{"compound": "bare Al(111) substrate", "system": "ordered monolayer of the thiol C12H23F3S (R-SH → RS* + ½ H2, R = 12,12,12-trifluorododecyl), molecular coverage 4.84 nm⁻², 1 per periodic cell", "method": "rev-vdW-DF2", "remark": "this kind of calculation missed its lab check; such tilts were far too large", "angle between the chain axis and the surface normal [deg]": 34}
{"compound": "bare Rh(111)", "system": "ordered monolayer of the alcohol C8H18O (R-OH → RO* + ½ H2, R = octyl), 4.02 molecules per nm², 1 per cell", "method": "rev-vdW-DF2", "remark": "this kind of calculation missed its lab check; such tilts were far too large", "angle between the chain axis and the surface normal [deg]": 43}